First-principles data

Calculations on the reaction O-H* + GeCl4 + MeNH2 → O-GeCl3* + MeNH2·HCl (first ligand exchange) on OH-terminated α-cristobalite SiO2(101) with 4.9 OH nm⁻² as single silanols (lateral cell size 1.63 nm²) with HSE06-D3(BJ)//r2SCAN+rVV10 with a ωB97M-V cluster correction (remark: not checked against measurements) yield a co-adsorption energy, both molecules, before reaction (negative = bound) of -1.41 eV, a final-state energy with the by-product desorbed, referenced to the isolated reactants of -0.46 eV, a pre-desorption reaction energy E_rxn (vs. separated reactants) of -1.94 eV and a desorption energy of the gas-phase product of 1.48 eV.